Ag8BiMg16Ga7Te32(100) slab in No. 121 | r2SCAN | γ_surf: 0.80 J m⁻²
Ag8Cd15Al8IrO32 in No. 82 | r2SCAN (remark: the magnetic order is undecided) | maximum atomic magnetic moment μ_max: 0.91 μ_B | magnetisation μ_0M: 0.03 T | abs((N_↑ − N_↓)/(N_↑ + N_↓)) at E_F: 20 % | energy gain of the FM state over the most stable alternative spin configuration: 0.0 meV per magnetic atom
Fe3Rh in No. 123 | r2SCAN | heat of formation: -0.17 eV/atom
KPt2Se3 in No. 164 | r2SCAN | net magnetization: 0.00 μB per atom
Y5GeTe4 in No. 87 | r2SCAN+rVV10 | theoretical bandgap energy: 0.00 eV
YNbGe in No. 129 | r2SCAN+rVV10 | density: 6.69 g/cm³ | E_compound − E_competing phases: -35 meV per atom | E_coh per atom: 5.83 eV/atom | D(E_F): 0.33 per eV per atom
ThTaGe2(010) slab in No. 62 | r2SCAN+rVV10 | workfunction: 3.58 eV
La4P2I3 in No. 164 | r2SCAN+D4 | net magnetization: 0.00 μB per atom
Ba2Pd17(01-12) slab in No. 166 | r2SCAN | workfunction: 4.00 eV
Ag2MgSnS4 in No. 111 | r2SCAN | mean atomic volume: 23.9 Å³/atom
Hf3AlC2 MAX phase in P63/mmc | r2SCAN | mean atomic volume: 15.2 Å³/atom
Sc8PtAu2 in No. 12 | r2SCAN | theoretical bandgap energy: 0.00 eV
FeTa3S6 in No. 182 | r2SCAN+U | net magnetization: 0.35 μB per atom
Ni2Te3O8 in No. 15 | r2SCAN+U | density: 5.64 g/cm³ | E_compound − E_competing phases: -19 meV per atom
LuAP perovskite | r2SCAN | heat of formation: -3.61 eV/atom
AgSi2P3(13-3) slab in No. 9 | HSE06, as a correction to r2SCAN+rVV10 | ionization energy I from DFT-HSE06: 5.46 eV | HSE06 electron affinity: 4.58 eV